Simulation summary

1. magnesium pyrovanadate (C2/m): DFT-HSE06 calculated band gap 3.99 eV